r²SCAN run on m-hafnium oxide, Au_i center, M_tot = 1 μ_B at q = +2, M_tot = 0 μ_B at q = +1 (remark: one charge is never the lowest (negative U); this method missed its lab check) finished: ε(2+/+) − E_v = 1.40 eV, E_c − ε(2+/+) = 3.18 eV
r²SCAN run on 4H-SiC (space group P63mc), O on C's site, on the quasi-cubic site of C, net spin 1 μB at charge +1 and 0 μB at charge 0, in a metastable form at charge +1 (remark: this method missed its lab check) finished: ε(+/0) − E_v = 1.95 eV, E_c − ε(+/0) = 0.65 eV